{"formula": "CrFe2Pd2", "sg": "Fmmm, no. 69", "xc": "LDA", "remark": "doubtful: it includes the strain energy of another functional's geometry", "E_mix (ref. Cr3Pd2 and Fe3Pd2, both I4/mmm) [meV atom⁻¹]": 21.77}
{"formula": "AuLaNaP", "sg": "F-43m, no. 216", "xc": "WC", "calculated minimum direct band gap [eV]": 0.665}
{"formula": "AuHfTa", "sg": "P4/nmm, no. 129", "xc": "r²SCAN", "mass per unit volume [g/cm^3]": 16.34, "mean nearest-neighbour (NN) spacing [Å]": 2.837, "unit cell dimension a [Å]": 3.464, "cell parameter along the c axis [Å]": 9.427, "mean distance between the gold site and the 14 closest atoms [Å]": 3.088}
{"formula": "Al2Ca3Se6", "sg": "R3, no. 146", "xc": "LDA", "harmonic average of the effective mass of holes over crystal directions [m0]": 2.002}